First-principles data

Mg substitution for Ti at the (131) TB of C54 TiSi₂ (one solute atom per 0.73 nm², with a the shortest axis and c the longest) was studied in GGA-PBEsol (remark: not checked against measurements; may depend strongly on the coverage), where its Rice-Wang change in the work of separation per solute atom (negative if embrittling) (solute at its most stable site on either fracture surface) equals -1.83 eV. Within rev-vdW-DF2, an ordered monolayer of the thiol C10H5F17S (R-SH → RS* + H*, R = 1H,1H,2H,2H-perfluorodecyl, H* on a surface anion) on bare AlN(101̄0) surface (3.24 molecules per nm², 1 per cell) (remark: not checked against measurements) is found to have a reaction energy per molecule (from the uncoated surface and the gas, negative if favourable) of -3.76 eV and a reaction energy per area (from the uncoated surface and the gas, negative if favourable) of -12.2 eV/nm². Within HSE06 + one-dimensional multiphonon theory, a W_Hf center in polar orthorhombic HfO₂ (Pca2₁, orthorhombic) (net spin 1 μB at charge -3 and 0 μB at charge -4) (remark: the repulsion is overstated; such values missed their lab check badly, and real capture can be far faster) is found to have a direct multiphonon capture cross-section at 300 K (electron capture at charge -3) of 2.2e-20 cm², a direct multiphonon capture cross-section at 150 K (electron capture at charge -3) of 4e-22 cm², a direct multiphonon capture cross-section at 450 K (electron capture at charge -3) of 1.5e-19 cm², a direct multiphonon capture coefficient at 300 K (electron capture at charge -3) of 1.8e-13 cm³/s and an activation energy of the capture cross-section near 300 K (electron capture at charge -3) of 0.13 eV. An ordered monolayer of the alkyne C20H38 (R-C≡CH → RCC* + ½ H2, R = octadecyl) on bare (111)-oriented silver surface was studied in r2SCAN+rVV10 on rev-vdW-DF2 geometries (remark: this kind of calculation missed its lab check), where its packing density with the lowest energy per molecule (out of 3.97, 4.63 and 5.56) equals 4.63 molecules/nm². A Ga atom (with a share of the trapped electrons; neighbours O at 1.92, 1.98 and 2.09 Å; nearest metal Zn at 2.47 Å; 3.84 Å from the defect) at interstitial H (charge -1; as a hydroxyl; nearest metals Ga at 2.5 Å, Zn at 2.6 Å, Ga at 2.7 Å, Zn at 2.8 Å and Ga at 3.0 Å) in non-crystalline Ga-Zn oxide of metal composition Ga:Zn = 5:1 was studied in HSE06 on r2SCAN geometries (remark: such values missed their lab check; a learned potential made the glass; metals trap two of the electrons), where its quadrupole coupling C_Q of ⁷¹Ga equals -34.9 MHz and its field-gradient asymmetry η equals 0.64. Within ωB97M-V//r2SCAN+rVV10, the reaction Zr(CO)* + 4 F* → Zr vacancy + ZrF4(CO)(g) at a top Zr atom (originally bonded to 6 F) on amorphous ZrF4 (1.39 nm² cell) (remark: not checked against measurements; one site of one small amorphous model) is found to have a desorption energy of the etch product of 2.98 eV. The 9 O atoms (those within 4 Å of the defect) at interstitial H (charge -1; as H on metal; nearest metals Ga at 1.6 Å, Zn at 2.6 Å, Ga at 2.8 Å, Zn at 2.9 Å and In at 3.0 Å) in In-Ga-Zn oxide (amorphous, 1:2:1 metal atomic ratio) was studied in r²SCAN (remark: not checked against measurements; a learned potential made the glass; usually not the lowest form at this charge; includes a lasting rearrangement of the glass; without the cell's charged background, about 0.2 eV higher per unit of positive charge), where its mean initial-state O 1s binding-energy shift (relative to the same atoms without the defect) equals -0.13 eV. Within r2SCAN+rVV10, the reaction I* + H* → HI(g) (recombinative desorption) at neighbouring atoms of two dimers in one row (Ge-I and Sn-H) on otherwise uncovered germanium (001) surface with 2×1 periodicity (2.56 nm² cell) (remark: not checked against measurements) is found to have a reaction energy (to the separated products) of 1.70 eV. MgZnO₂, Pmc2₁ phase, with 12.5% of Mg replaced by Nb (2.6 × 10^21 cm^-3) (ordered alloy, periodic array of neutral dopants, at the undoped r2SCAN lattice, no spin-orbit coupling) was studied in LAK on r2SCAN geometries (remark: not checked against measurements), where its share of the conduction band edge on Nb equals 3.3 % and its spin splitting of the conduction band edge (minority minus majority) equals 0.096 eV. Hf on In's site next to interstitial F in InGaZnO4 (P2/m) (with its cations ordered, on the In site with 6 O neighbours at a mean 2.19 Å, net spin 1 μB at charge +1 and 0 μB at charge 0, in a metastable form at charge 0) was studied in HSE, where its mass-weighted displacement ΔQ between the charge states (+1/0) equals 3.72 amu^½ Å and its largest displacement of an atom between the charge states (+1/0) equals 0.22 Å. The reaction Br* + H* → HBr(g) (recombinative desorption) at the two atoms of one dimer (Ge-Br and Ge-H) on otherwise Cl-covered Ge(001) with a (2×1) reconstruction (2.56 nm² cell) was studied in transition-state theory on HSE06-D3(BJ)//r2SCAN+rVV10 with a ωB97M-V cluster correction (remark: r2SCAN+rVV10 missed its lab check on barriers; the products lie above the transition state), where its log10 of the rate constant of crossing the barrier in s⁻¹ (300 °C) equals -1.9, its log10 of the rate constant of crossing the barrier in s⁻¹ (400 °C) equals 0.3 and its log10 of the rate constant of crossing the barrier in s⁻¹ (500 °C) equals 2.0. The reaction Zr-O + HBr → Zr-Br + H-O of one molecule with one Zr-O bond in amorphous Zr2Al2O7 (at one 2.11 Å bond picked as typical, with the attacked Zr bonded to 7 O, and the leaving O to 1 Al and 2 Zr at angles of 107° and 115° to the bond) was studied in PBE0-D3(BJ) on r2SCAN+rVV10 geometries (remark: the same calculation in r2SCAN+rVV10 missed its lab check on reaction energies; a learned potential made the glass; other bonds change too; the search is unsure in glasses with a metal; the molecule falls apart with no barrier; the attacked bond doesn't fully break), where its reaction energy (from the free gas and the empty glass, negative if favourable) equals 2.47 eV. An In atom (bonded to 5 O; to 6 O without the defect; 3.77 Å from the defect) at an O vacancy holding one H (charge +1; as H on metal; the missing O was bonded to 4 In; nearest metals In at 1.9 Å, In at 2.3 Å, In at 2.6 Å, In at 2.8 Å and In at 3.3 Å) in non-crystalline In-Ga oxide of metal composition In:Ga = 3:1 was studied in r²SCAN (remark: such values missed their lab check, which had only other elements; a learned potential made the glass), where its quadrupole coupling C_Q of ¹¹⁵In equals -182 MHz and its field-gradient asymmetry η equals 0.49. Within DD-PBE0 on HSE06 geometries, the (C_Al–Ge_Al) defect complex in α-Al₂O₃ (charge +1, spin 1/2, about C3 symmetry, nucleus: Al with 6 O at 1.84 to 1.97 Å, 2.84 Å from the atom with the most spin, mean of 3 alike) (remark: the isotropic part lacks core polarization) is found to have an isotropic ²⁷Al hyperfine coupling a of 2.30 MHz and an axial ²⁷Al hyperfine coupling b (A∥ = a + 2b) of 0.96 MHz. A Ga atom (bonded to 4 O; 3.55 Å from the defect) at an O vacancy (charge +2; the missing O was bonded to 2 Ga and 1 Zn; nearest metals Zn at 2.3 Å, Ga at 2.9 Å, Ga at 2.9 Å, Zn at 3.0 Å and Zn at 3.2 Å) in non-crystalline Ga-Zn oxide of metal composition Ga:Zn = 1:5 was studied in r²SCAN (remark: not checked against measurements; a learned potential made the glass; includes a lasting rearrangement of the glass; without the cell's charged background, about 0.2 eV higher per unit of positive charge; with the core hole its sign may differ), where its initial-state Ga 1s binding-energy shift (relative to its element's mean in the defect-free film) equals 0.24 eV and its initial-state Ga 1s binding-energy shift (relative to the same atom without the defect) equals 0.10 eV. interstitial Ta in a-SiCN:H with 39 at.% H (charge +2, Fermi level at mid-gap, mean over cells' lowest sites) was studied in DD-PBE0 on r2SCAN geometries (remark: not checked against measurements; the glass is a bond-switching model; the glass settled further in some cells), where its solution energy (against a free Ta atom) equals -3.83 eV.